optB86b-vdW run on Na4CdZnSn2 [C2/m] finished: theoretical band gap = 0.00 eV